Computed values

We ran DFT-r2SCAN on GeSi3O8 (Immm) and found that its D_calc is 4.82 g cm⁻³, its energy above the lowest-energy combination of other phases is 131 meV atom⁻¹ and its cohesive energy is 5.94 eV/atom.
When CdO4Sr3 (R-3c, rhombohedral) is calculated with DFT-r2SCAN, the D_calc is 5.51 g cm⁻³, the energy above the lowest-energy combination of other phases is 161 meV atom⁻¹ and the cohesive energy is 4.62 eV/atom.
We ran DFT-r2SCAN on CoFe3Sc2 (R-3m, rhombohedral) and found that its D_calc is 6.05 g cm⁻³, its energy above the lowest-energy combination of other phases is -19 meV atom⁻¹, its cohesive energy is 4.71 eV/atom and its DOS at the Fermi level is 0.32 per eV per atom.
We ran DFT-r2SCAN on Bi2OF4 (C2/c) and found that its D_calc is 8.61 g cm⁻³, its energy above the lowest-energy combination of other phases is -1 meV atom⁻¹ and its cohesive energy is 3.87 eV/atom.